{"compound": "monoclinic Ti6Zr3CN2", "space_group": "C2/m, No. 12", "method": "LDA", "remark": "doubtful: it includes the strain energy of another functional's geometry", "enthalpy of formation [eV/atom]": -1.0}
{"compound": "cubic InY3N", "space_group": "Pm-3m, No. 221", "method": "PBEsol", "enthalpy of formation [eV/atom]": -1.1}
{"compound": "monoclinic InCu", "space_group": "C2/m, No. 12", "method": "OFR2", "remark": "doubtful: it includes the strain energy of another functional's geometry", "enthalpy of formation [eV/atom]": 0.0}
{"compound": "trigonal Mo2TiSiC4", "space_group": "P3m1, No. 156", "method": "PBEsol", "enthalpy of formation [eV/atom]": 0.2}
{"compound": "trigonal TiHf2S2Se4", "space_group": "P-3m1, No. 164", "method": "r2SCAN+D3(BJ)", "enthalpy of formation [eV/atom]": -1.5}
{"compound": "hexagonal AlMo2TaB8", "space_group": "P6/mmm, No. 191", "method": "MS2", "remark": "doubtful: it includes the strain energy of another functional's geometry", "enthalpy of formation [eV/atom]": -0.3}
{"compound": "tetragonal Al4In2Ag3Li3Se12", "space_group": "I-4, No. 82", "method": "r2SCAN", "enthalpy of formation [eV/atom]": -0.9}
{"compound": "tetragonal SnCd4Te5", "space_group": "I4/mmm, No. 139", "method": "PBEsol", "enthalpy of formation [eV/atom]": -0.3}
{"compound": "hexagonal Al3CuLa3Si2", "space_group": "P-62m, No. 189", "method": "PET-OMat-S (machine-learned potential)", "enthalpy of formation [eV/atom]": -0.6}
{"compound": "hexagonal SnRhTi", "space_group": "P63/mmc, No. 194", "method": "HSE06", "enthalpy of formation [eV/atom]": -0.7}
{"compound": "Sc2InAlN4", "space_group": "P2/m", "method": "PBEsol", "enthalpy of formation [eV/atom]": -1.3}
{"compound": "trigonal SnInNaF6", "space_group": "P312, No. 149", "method": "PBEsol", "enthalpy of formation [eV/atom]": -2.4}